## IGZO (InGaZnO₄) in P2/m, (Li_Zn–Sn_In) defect complex, ordered cation arrangement, at the In site with 6 O nearest neighbours, mean distance 2.19 Å, net magnetization 1 μB in charge state +1 and 0 μB in charge state 0, metastable structure in charge state +1
HISS results
remark: the pair isn't bound at some charges; such values missed their lab check
vertical emission energy for radiative capture of an electron by the defect in charge state +1: 1.89 eV
E_opt (vertical), hole photoionization to the valence band from charge +1: 2.15 eV

## bixbyite indium oxide in Ia3̄, (C_O–Hᵢ) defect complex, total magnetic moment 0 μB for q = +3 and 1 μB for q = +2, metastable configuration at q = +3
DD-r2SCAN results
remark: it has rearranged away from the named sites; one charge is never the lowest (negative U); the host also self-traps holes; such values missed their lab check
vertical transition energy for radiative hole capture, initial charge state +2: 0.47 eV
E_opt (vertical), hole photoionization to the valence band from charge +3: 3.08 eV

## monoclinic zirconia, Mn_Zr, M_tot = 4 μ_B at q = -1, M_tot = 5 μ_B at q = -2
HSE results
remark: the host also self-traps holes; such energies were too low in their lab check
vertical transition energy for radiative hole capture, initial charge state -2: 1.32 eV
E_opt (vertical), hole photoionization to the valence band from charge -1: 4.38 eV

## ordered Hf₀.₅Zr₀.₅O₂ in Pc, Ti_Hf, M_tot = 1 μ_B at q = -1, M_tot = 2 μ_B at q = -2
HISS results
remark: the host also self-traps holes; such values missed their lab check
vertical transition energy for radiative hole capture, initial charge state -2: 4.58 eV

## beta-gallium oxide in C2/m, (F_O–V_Ga) defect complex, Ga site: 4-fold O coordination, mean distance 1.84 Å, O site: 3-fold Ga coordination, mean distance 1.91 Å, net moment 2 μB (q = 0) and 1 μB (q = -1)
HISS results
remark: the host also self-traps holes; such values missed their lab check
vertical transition energy for radiative hole capture, initial charge state -1: 0.36 eV
E_opt (vertical), hole photoionization to the valence band from charge 0: 3.36 eV

## hexagonal lanthanum oxide in P3̄m1, Fe_La, M_tot = 7 μ_B at q = +2, M_tot = 6 μ_B at q = +1
HSE results
remark: such energies were too low in their lab check
vertical emission energy for radiative capture of an electron by the defect in charge state +2: 3.36 eV

## alpha-Al2O3 in R-3c, C on O's site, net spin 0 μB at charge +4 and 1 μB at charge +3
HSE results
remark: it has rearranged away from the named sites; the same atoms are lower as another defect; an unsure charge correction; such energies were too low in their lab check
vertical emission energy for radiative capture of an electron by the defect in charge state +4: 4.70 eV
E_opt (vertical), hole photoionization to the valence band from charge +4: 3.42 eV

## silicon (Si), (B_Si–Mnᵢ) defect complex, M_tot = 5 μ_B at q = +1, M_tot = 4 μ_B at q = 0
HSE results
remark: such energies were too low in their lab check
vertical emission energy for radiative capture of an electron by the defect in charge state +1: 0.29 eV
vertical photoionisation energy for electron release from charge state 0: 0.45 eV
vertical transition energy for radiative hole capture, initial charge state 0: 0.69 eV
E_opt (vertical), hole photoionization to the valence band from charge +1: 0.85 eV

## gallium arsenide (GaAs), Bi_Ga, M_tot = 1 μ_B at q = +1, M_tot = 0 μ_B at q = 0
HSE results
remark: such energies were too low in their lab check
vertical emission energy for radiative capture of an electron by the defect in charge state +1: 0.47 eV
vertical photoionisation energy for electron release from charge state 0: 0.68 eV
vertical transition energy for radiative hole capture, initial charge state 0: 0.67 eV
E_opt (vertical), hole photoionization to the valence band from charge +1: 0.88 eV

## α-quartz silica in P3₂21, (C_O–F_O) defect complex, total magnetic moment 1 μB for q = +2 and 0 μB for q = +1, metastable configuration at q = +1
DD-r2SCAN results
remark: one charge is never the lowest (negative U); a lower electronic state was found; the pair isn't bound at some charges; such values missed their lab check
vertical emission energy for radiative capture of an electron by the defect in charge state +2: 3.65 eV
vertical photoionisation energy for electron release from charge state +1: 8.55 eV
vertical transition energy for radiative hole capture, initial charge state +1: 2.04 eV
E_opt (vertical), hole photoionization to the valence band from charge +2: 6.93 eV

## argutite (germanium dioxide), Pd_Ge, M_tot = 0 μ_B at q = 0, M_tot = 1 μ_B at q = -1
DD-r2SCAN results
remark: such values missed their lab check
vertical emission energy for radiative capture of an electron by the defect in charge state 0: 0.54 eV
vertical photoionisation energy for electron release from charge state -1: 2.81 eV
vertical transition energy for radiative hole capture, initial charge state -1: 2.19 eV
E_opt (vertical), hole photoionization to the valence band from charge 0: 4.46 eV

## rutile titanium dioxide, Au_Ti, total magnetic moment 1 μB for q = -2 and 0 μB for q = -3, metastable configuration at q = -2
DD-r2SCAN results
remark: depends on the cell's size; a lower state was found; such values missed their lab check
vertical emission energy for radiative capture of an electron by the defect in charge state -2: 0.28 eV
vertical photoionisation energy for electron release from charge state -3: 1.62 eV

## 4H-silicon carbide, (As_Si–Cl_C) defect complex, hexagonal (h) Si site and quasicubic (k) C site, spin moment 0 μB (q = +2) and 1 μB (q = +1), metastable at q = +1
DD-r2SCAN results
remark: such values missed their lab check
vertical emission energy for radiative capture of an electron by the defect in charge state +2: 0.53 eV
vertical photoionisation energy for electron release from charge state +1: 1.78 eV
vertical transition energy for radiative hole capture, initial charge state +1: 1.72 eV
E_opt (vertical), hole photoionization to the valence band from charge +2: 2.97 eV

## β-silicon nitride, (Hf_Si–V_N) defect complex, 3-fold Si-coordinated N site, mean distance 1.73 Å, total magnetic moment 1 μB for q = +2 and 0 μB for q = +1
DD-r2SCAN results
remark: one charge is never the lowest (negative U); such values missed their lab check
vertical emission energy for radiative capture of an electron by the defect in charge state +2: 4.47 eV
E_opt (vertical), hole photoionization to the valence band from charge +2: 2.48 eV

## zinc-blende AlAs in F-43m, Ti on Al's site, net spin 0 μB at charge +1 and 1 μB at charge 0
r²SCAN results
remark: such energies were too low in their lab check
vertical emission energy for radiative capture of an electron by the defect in charge state +1: 0.91 eV
vertical photoionisation energy for electron release from charge state 0: 1.21 eV
vertical transition energy for radiative hole capture, initial charge state 0: 0.60 eV
E_opt (vertical), hole photoionization to the valence band from charge +1: 0.90 eV

## monoclinic hafnium oxide in P2₁/c, (Si_Hf–W_Hf) defect complex, total magnetic moment 1 μB for q = -1 and 2 μB for q = -2, metastable configuration at q = -1
HISS results
remark: may be a broken-symmetry spin state; a lower electronic state was found; the host also self-traps holes; such values missed their lab check
vertical transition energy for radiative hole capture, initial charge state -2: 3.99 eV